Computed values

| formula | space group | case | method | result |
|---|---|---|---|---|
| TaNb2W8 | C2/m, No. 12 | (001) facet, 13.7 Å thick | PBEsol | surface formation energy 3.77 J/m² |
| cadmium germanium arsenide | P-4m2, No. 115 | - | r²SCAN | density of states N(E) averaged over approximately E_F ± 0.4 eV 0.185 states/eV per atom |